According to DFT-PBE, ZrTi₃O₈ (P-4m2) (-1.2% equibiaxial strain in (110)) (remark: doubtful) has a m_h* (harmonic average over directions) of 2.693 m_0.
According to DFT-PBEsol, Pt₃ZnO₆ (Cmmm) (remark: doubtful) has a m_h* (harmonic average over directions) of 0.808 m_0.
At the DFT-PBEsol level, CuTaS3 (Pnma) (-1.2% biaxial strain in the (001) plane) (remark: doubtful: the gap is so narrow that the bands may be inverted) shows a m_h* (harmonic average over directions) of 1.190 m_0.
According to DFT-PBEsol, YBiIn₂O₆ (P-3m1) (+3% equibiaxial strain in (0001)) has a m_h* (harmonic average over directions) of 1.775 m_0, a strain energy E_s of 15.27 meV per atom and an average in-plane normal stress (+ tensile, − compressive) of 5.340 GPa.
At the DFT (LDA) level, GeSn₃O₄ (P4mm) (fixed CdSn₃O₄ cell) shows a m_h* (harmonic average over directions) of 1.442 m_0.
At the DFT-PBE level, Ag₂HBr (P4/nmm) shows a m_h* (harmonic average over directions) of 0.574 m_0.
According to DFT-PBE, SrCaZr2O6 (Cmmm) has a m_h* (harmonic average over directions) of 1.301 m_0 and a ΔE (vs. P4/mmm phase) of -62.82 meV per atom.
At the DFT-PBEsol level, Pb2ZrTiO6 (R3m) (+0.8% biaxial strain in the (0001) plane) shows a m_h* (harmonic average over directions) of 0.621 m_0, a strain energy E_s of 1.311 meV per atom and an average in-plane normal stress (+ tensile, − compressive) of 2.253 GPa.
At the WC level, ZnSiO₃ (R32) (remark: doubtful) shows a m_h* (harmonic average over directions) of 2.181 m_0.
At the DFT-PBE level, CdMg₃O₄ (P3m1) ([0001]–[11-20] shear strain: +3.6%) shows a m_h* (harmonic average over directions) of 1.211 m_0, a strain energy E_s of 1.862 meV per atom and a shear component of the stress tensor of 1.241 GPa.
At the DFT-PBE level, a two-dimensional crystal of GeSe (biaxial strain ε_∥ = +3%) shows a m_h* (harmonic average over directions) of 0.403 m_0, a strain energy E_s of 10.19 meV per atom and a mean normal membrane stress (tension positive) of 1.217 N/m.
According to DFT (LDA), α-Ga₂O₃ (-2% uniaxial strain parallel to [0001]) has a m_h* (harmonic average over directions) of 1.439 m_0.
At the DFT-r2SCAN level, TaNbO₅ (Pmc2₁) (-0.75% equibiaxial strain in (001)) (remark: doubtful) shows a m_h* (harmonic average over directions) of 4.555 m_0.
At the DFT-PBE level, SnSi₅C₆ (P3m1) (under 1.5 GPa pressure) shows a m_h* (harmonic average over directions) of 0.570 m_0.
According to DFT-PBEsol, ScGaAl₂N₄ (Cm) (-4.5% uniaxial strain parallel to [010]) has a m_h* (harmonic average over directions) of 1.106 m_0, a strain energy E_s of 20.28 meV per atom and a uniaxial stress σ (positive in tension) of -12.65 GPa.
According to DFT-r2SCAN, TaVO₅ (Pm) has a m_h* (harmonic average over directions) of 1.837 m_0.
At the DFT (LDA) level, YSc₂Ga₂N₅ (Imm2) (remark: doubtful) shows a m_h* (harmonic average over directions) of 0.510 m_0.
According to vdW-DF2, CdMnTe₂ (Cm) ([100]–[010] shear strain: +0.75%) (remark: doubtful) has a m_h* (harmonic average over directions) of 0.317 m_0.
At the PBE+D3 level, Ga₃Al₂P₂Sb₃ (Imm2) shows a m_h* (harmonic average over directions) of 0.115 m_0, a G_H of 36.50 GPa, a VRH Young's modulus of 90.69 GPa, a Poisson's ratio ν_H in the Hill approximation of 0.242 and a Vickers hardness (empirical model) of 5.512 GPa.
At the DFT-PBE level, ScGe₂TaO₆ (Fm-3m) (remark: doubtful) shows a m_h* (harmonic average over directions) of 1.640 m_0.
According to PBE+D3(BJ), WMoS₂Se₂ (Pm) (-1.5% equibiaxial strain in (001)) has a m_h* (harmonic average over directions) of 0.930 m_0, a strain energy E_s of 7.115 meV per atom and an average in-plane normal stress (+ tensile, − compressive) of -4.036 GPa.
At the DFT-r2SCAN level, PbZrO₃ (P4mm) (under biaxial strain of +3.6% in the (100) plane, other dimensions fixed) (remark: doubtful) shows a m_h* (harmonic average over directions) of 0.674 m_0.
According to DFT-PBE, Li₂CaI₄ (P-42m) has a m_h* (harmonic average over directions) of 1.751 m_0.
According to DFT-r2SCAN, Ba₃SrSn₂O₈ (Amm2) (remark: doubtful) has a m_h* (harmonic average over directions) of 1.506 m_0.
At the DFT-PBE level, Mg2CaHgSe4 (R3m) shows a m_h* (harmonic average over directions) of 0.499 m_0.
At the GLLB-SC level, Mg₂ZnO₃ (I4/mmm) (under biaxial strain of +1.6% in the (001) plane, other dimensions fixed) shows a m_h* (harmonic average over directions) of 1.033 m_0.
According to PBEsol+SOC, RbCl (Pm-3m) (remark: doubtful) has a m_h* (harmonic average over directions) of 1.395 m_0.
At the rev-vdW-DF2 level, NaLaPb2O6 (I-42m) (on the lattice of NaLaSn2O6) shows a m_h* (harmonic average over directions) of 0.646 m_0.
At the DFT-PBEsol level, Cs₂PbO₃ (Cmcm) (+3% equibiaxial strain in (001)) (remark: doubtful) shows a m_h* (harmonic average over directions) of 2.389 m_0 and a strain energy E_s of 9.110 meV per atom.
At the DFT-PBEsol level, AgInPCl (P3m1) shows a m_h* (harmonic average over directions) of 0.212 m_0.
According to DFT-r2SCAN, TiSiO4 (C2/m) (+3% uniaxial strain along [010], other dimensions held) has a m_h* (harmonic average over directions) of 2.004 m_0, a strain energy E_s of 9.860 meV per atom and a uniaxial stress σ (positive in tension) of 10.69 GPa.
At the DFT-PBE level, HfZrO₄ (P-4m2) ([110]–[001] shear strain: +3.38%) (remark: doubtful) shows a m_h* (harmonic average over directions) of 1.649 m_0.